| compound | symmetry | method | net magnetic moment μ [μB/atom] |
|---|---|---|---|
| FeMnO$_6$Sb$_2$ | R3, rhombohedral | DFT (PBE) | 0.10 |